Calculated properties

At the r²SCAN level, the (001) surface of SrPdGa3 [Cmcm] (ending in half a plane of Ga over SrPdGa) shows a mean in-plane tensile surface stress of 0.6 N/m.
At the r²SCAN level, the (111) surface of B2 YAu [Pm-3m] (ending in half a plane of Au over Y) shows a mean in-plane tensile surface stress of 1.6 N/m.
At the r²SCAN level, the (10-10) surface of AgTi3S6 [P-31c] (ending in AgTi2S4 over Ti2S4) shows a mean in-plane tensile surface stress of -0.2 N/m.
According to r²SCAN, a (001) slab of Y$_{2}$Pd [Pnma] (top layer Y, then YPd) has a mean in-plane tensile surface stress of 1.0 N/m.
According to r²SCAN, a (0001) slab of CaZrO$_{3}$ [R-3] (top layer Ca, then 3 O) has a mean in-plane tensile surface stress of -0.6 N/m.
At the r²SCAN level, a (131) slab of Ca$_{7}$Ni$_{4}$Sn$_{13}$ [P4/m] (top layer Ni, then Ni and Sn) shows a mean in-plane tensile surface stress of 0.7 N/m.
According to r²SCAN, a (101) slab of TaNb$_{2}$Ir [P4$_{2}$/mmc] (top layer a half-occupied layer of Nb, then TaNb) has a mean in-plane tensile surface stress of 2.7 N/m.
At the r²SCAN level, a (301) slab of Co$_{4}$Pt$_{5}$ [I4/mmm] (top layer Co$_{4}$Pt$_{5}$, then Co$_{4}$Pt$_{5}$) shows a mean in-plane tensile surface stress of 2.7 N/m.